DFT results

According to TASK on r2SCAN geometries, the F-43m GaP host with carbon incorporated at 1.56% of the phosphorus lattice positions (3.9×10²⁰ cm⁻³) (periodic array of neutral dopants, at the undoped r2SCAN lattice, no spin-orbit coupling) (remark: not checked against measurements) has a height of the valence-band maximum (VBM) above the Fermi energy of 0.142 eV and an E_CBM − EF of 2.507 eV.
At the HSE level, substitutional In on an Hf site near the amorphous HfO₂/amorphous InGa₃Zn₂O₈ interface (1.8 Å into the amorphous HfO2 from interface 1, at a site bonded to 6 O) (remark: one site in one model; involves a charge at which the stack's own anions bond to each other; this method missed its lab check; includes rebonding) shows an offset ΔQ of the potential energy minima in the configuration coordinate diagram, +1/-1 of 17.0 amu^½ Å.
At the rev-vdW-DF2 level, cyclic surface species [CH(SiCl₃)CHCHCHCH] on the Si termination of Mo₅Si₃(110) shows a ΔZPVE on adsorption of 0.03 eV, a net Bader charge of the adsorbate of -1.34 e, a ΔΦ (after minus before adsorption) at one adsorbate per 1.01 nm² of -0.18 eV and a highest harmonic vibrational frequency of the adsorbate of 3088 cm^-1.
According to DD-PBE0 on HSE06 geometries, the Ta_Hf-Hᵢ associate in monoclinic HfO₂ (P2₁/c) (charge +1, spin 1/2, about C1 symmetry) (remark: this charge is never the stable one) has a spin population summed over all H atoms of 0.02 electrons, a spin population summed over all Hf atoms of 0.06 electrons, a spin population summed over all O atoms of 0.24 electrons and a spin population summed over all Ta atoms of 0.68 electrons.